Calculated properties

crystal & space group & theory & volume [Å³ per atom] \\
\hline
Sc6FeBi2 & No. 189 & r2SCAN meta-GGA & 23 \\
PuRuSi & Pnma & r2SCAN meta-GGA & 18 \\
Y3Ag3TiS8 & No. 166 & r2SCAN meta-GGA & 22 \\
C14H17N5OS2Zn & No. 2 & r2SCAN+rVV10 & 10 \\